formula; system; functional; remark; result
reaction NbI₅(g) + SiH₂Cl₂(g) → Nb(SiHCl₂)I₄(g) + HI(g); -; ωB97X-D3(BJ); -; "entropy of the singlet transition state relative to the separated reactants at 298 K and 1 bar -185.2 J/(mol K); ΔE_ZPE (singlet TS minus separated reactants) -2.8 kJ/mol"
ligand-exchange pathway from Ga(CH₃)₃ + GeH₄ to GaH(CH₃)₂ + GeH₃CH₃ in the gas phase; -; ωB97X-D3(BJ); -; "entropy of the singlet transition state relative to the separated reactants at 298 K and 1 bar -158.5 J/(mol K); ΔE_ZPE (singlet TS minus separated reactants) 10.7 kJ/mol"
homogeneous gas-phase protolytic reaction between Sn(CH₃)₄ and CH₃SH producing Sn(CH₃S)(CH₃)₃ and CH₄; -; ωB97X-D3(BJ); -; "entropy of the singlet transition state relative to the separated reactants at 298 K and 1 bar -158.1 J/(mol K); ΔE_ZPE (singlet TS minus separated reactants) -1.7 kJ/mol"
the gas-phase protolysis Ir(acac)(CO)2 + (CH3)2NNH2 → Ir(CH3N(CH3)NH)(CO)2 + Hacac; Hacac: acetylacetone (enol), acac: acetylacetonate; ωB97X-D3(BJ); -; "entropy of the singlet transition state relative to the separated reactants at 298 K and 1 bar -188.0 J/(mol K); ΔE_ZPE (singlet TS minus separated reactants) 1.6 kJ/mol"
ligand-exchange pathway from NiCl₂ + GeH₄ to NiHCl + GeH₃Cl in the gas phase; -; ωB97X-D3(BJ); -; "triplet-path activation entropy from the free reactants (298 K, 1 bar) -115.2 J/(mol K); zero-point vibrational energy (ZPVE) contribution to the enthalpy of activation from the isolated reactants on the triplet surface 1.9 kJ/mol"
the gas-phase reaction BMe2(NHtBu) → BMe2(NH2) + Me2C=CH2; -; PBE0-D3(BJ); not checked against measurements; activation entropy ΔS‡ at T = 298 K and p = 1 bar for a single step 19 J/(mol K)
homogeneous gas-phase protolytic reaction between Al(C₂H₅)Cl₂ and HCl producing AlCl₃ and C₂H₆; -; ωB97X-D3(BJ); -; "entropy of the singlet transition state relative to the separated reactants at 298 K and 1 bar -145.6 J/(mol K); ΔE_ZPE (singlet TS minus separated reactants) 0.8 kJ/mol"
the gas-phase oxidative addition Ru(PhEt) + HF → RuH(PhEt)F; PhEt: ethylbenzene; ωB97X-D3(BJ) (ωB97X-V for some structures); -; "triplet-path activation entropy from the free reactants (298 K, 1 bar) -120.1 J/(mol K); zero-point vibrational energy (ZPVE) contribution to the enthalpy of activation from the isolated reactants on the triplet surface -5.0 kJ/mol"
homogeneous gas-phase protolytic reaction between Si(CH₃)₂(NH₂)₂ and NH₃ producing Si(CH₃)(NH₂)₃ and CH₄; -; ωB97X-D3(BJ); -; "entropy of the singlet transition state relative to the separated reactants at 298 K and 1 bar -169.3 J/(mol K); ΔE_ZPE (singlet TS minus separated reactants) 1.3 kJ/mol"
gas-phase oxidative addition Rh(hfac)(CO)₂ + SiH₂Cl₂ → RhH(SiHCl₂)(hfac)(CO)₂, hfac = 1,1,1,5,5,5-hexafluoropentane-2,4-dionate; hfac: hexafluoroacetylacetonate; ωB97X-D3(BJ); -; "entropy of the singlet transition state relative to the separated reactants at 298 K and 1 bar -172.9 J/(mol K); ΔE_ZPE (singlet TS minus separated reactants) 0.8 kJ/mol"
homogeneous gas-phase protolytic reaction between BBr₃ and (CH₃)₃CNH₂ producing BBr₂NHC(CH₃)₃ and HBr; -; ωB97X-D3(BJ); -; "entropy of the singlet transition state relative to the separated reactants at 298 K and 1 bar -174.6 J/(mol K); ΔE_ZPE (singlet TS minus separated reactants) -0.2 kJ/mol"
homogeneous gas-phase protolytic reaction between SiH₃OCH₃ and H₂ producing SiH₄ and CH₃OH; -; ωB97X-D3(BJ); -; "entropy of the singlet transition state relative to the separated reactants at 298 K and 1 bar -113.5 J/(mol K); ΔE_ZPE (singlet TS minus separated reactants) 10.5 kJ/mol"
gas-phase protolysis NbH3Cp2 + HI → NbH2Cp2I + H2; -; ωB97X-D3(BJ); -; "entropy of the singlet transition state relative to the separated reactants at 298 K and 1 bar -123.3 J/(mol K); ΔE_ZPE (singlet TS minus separated reactants) 3.6 kJ/mol"
gas-phase oxidative addition Ru(Me-amd)2(CO) + CH3OH → RuH(Me-amd)2(CH3O)(CO); Me-amd: N,N'-dimethylacetamidinate; ωB97X-D3(BJ); -; "entropy of the singlet transition state relative to the separated reactants at 298 K and 1 bar -194.2 J/(mol K); ΔE_ZPE (singlet TS minus separated reactants) -1.0 kJ/mol"
gas-phase silylation Ni(acac)2 + SiH₂Cl₂ → Ni(SiHCl₂)(acac) + Hacac; Hacac: acetylacetone (enol), acac: acetylacetonate; ωB97X-D3(BJ); a ground state's spin is unsure; "triplet-path activation entropy from the free reactants (298 K, 1 bar) -176.1 J/(mol K); zero-point vibrational energy (ZPVE) contribution to the enthalpy of activation from the isolated reactants on the triplet surface -4.8 kJ/mol"
the gas-phase protolysis ScBr3 + CH3C(O)OH → Sc(CH3C(O)O)Br2 + HBr; -; ωB97X-D3(BJ); -; "entropy of the singlet transition state relative to the separated reactants at 298 K and 1 bar -167.5 J/(mol K); ΔE_ZPE (singlet TS minus separated reactants) -12.8 kJ/mol"